r2SCAN+rVV10 run on C16H8F3NS3 (P-1, triclinic) finished: hole effective mass along the a axis = 1.5 m0, c-axis hole mass mh,c = 32 m0
r2SCAN+rVV10 run on CsRbN2H4 (Pm, monoclinic) finished: hole effective mass along the a axis = 1.3 m0, hole effective mass along the b axis = 2.5 m0, out-of-plane hole effective mass (⊥ ab) = 19 m0
r2SCAN+U run on PbMoB2O6 (R-3, rhombohedral) finished: effective mass of holes in the a–b plane = 1.4 m0, c-axis hole mass mh,c = 5.9 m0
r2SCAN run on PuLa3Rb3O8 (R-3m, rhombohedral) finished: effective mass of holes in the a–b plane = 5.0 m0, c-axis hole mass mh,c = 50 m0
r2SCAN+rVV10 run on PbRb2TeS (P21/m, monoclinic) finished: hole effective mass along the b axis = 0.33 m0, mh* at 11° from [10−1] = 3.6 m0, mh* at 16° from [101] = 6.1 m0
r2SCAN run on MgAl2O4 (magnesium aluminum oxide) (R3m, rhombohedral) finished: effective mass of holes in the a–b plane = 4.5 m0
r2SCAN run on RhInSr2O5 (Cmc21, orthorhombic) finished: hole effective mass along the a axis = 2.4 m0, c-axis hole mass mh,c = 15 m0
r2SCAN+rVV10 run on SrYAgSe3 (Cmcm) finished: hole effective mass along the a axis = 0.64 m0, c-axis hole mass mh,c = 0.70 m0, hole effective mass along the b axis = 1.4 m0
r2SCAN+rVV10 run on EuI2 (Pnma) finished: hole effective mass along the b axis = 46 m0
r2SCAN+rVV10 run on C8H6FKO3 (P21/c, monoclinic) finished: hole effective mass along the b axis = 7.4 m0, c-axis hole mass mh,c = 12 m0
r2SCAN+rVV10 run on AgLi2Br2Cl (Cmc21, orthorhombic) finished: c-axis hole mass mh,c = 4.1 m0, hole effective mass along the b axis = 5.9 m0, hole effective mass along the a axis = 8.0 m0
r2SCAN+U run on MnCuAg2O4 (P2/m, monoclinic) finished: hole effective mass along the a axis = 1.4 m0, hole effective mass along the b axis = 2.4 m0